Computed values

At the r²SCAN on HSE06 geometries level, the Ag interstitial (Agᵢ) in monoclinic hafnium(IV) oxide (charge 0, spin 1/2, about C1 symmetry, nucleus: Hf with 7 O at 2.09 to 2.32 Å and 1 Ag at 2.57 Å, 2.57 Å from the atom with the most spin) (remark: hardly checked against measurements for such a metal; this charge is never the stable one; the orbital term is left out, and may be large; the isotropic part lacks core polarization) shows a ¹⁷⁷Hf isotropic hyperfine parameter a_iso of 7.87 MHz and a dipolar ¹⁷⁷Hf hyperfine coupling constant T (A∥ = a_iso + 2T) of 6.26 MHz.